According to SevenNet-0 (machine-learned potential), VIrCoSn (F-43m) (remark: without LO-TO splitting) has a highest-frequency Γ mode without LO–TO splitting of 160 cm⁻¹.